Sb2CrO2S3 (I4/mmm) (no spin) was studied in DFT (PBEsol), where its volume equals 15 Å³ per atom.
Within rev-vdW-DF2, Pd3SSe4Sn (P3m1) is found to have a volume of 20 Å³ per atom.
Within EAM (force field), Co3Cu4Ta3 (P3m1) is found to have a volume of 13 Å³ per atom.
HfN2O8Pb (P-3) was studied in HSE06 hybrid DFT, where its volume equals 12 Å³ per atom.
C2H12Ga2N2 (P21/c) was studied in PET-OMat-S+D3(BJ) (machine-learned potential), where its volume equals 10 Å³ per atom.
Ca2F8Ge (C2/m) was studied in DFT (PBEsol), where its volume equals 13 Å³ per atom.
AlCu2GaTe4 (Pc) was studied in PET-OMat-S (machine-learned potential), where its volume equals 28 Å³ per atom.
Within N12, CsLi3Se12Ta4 (Im-3) is found to have a volume of 22 Å³ per atom.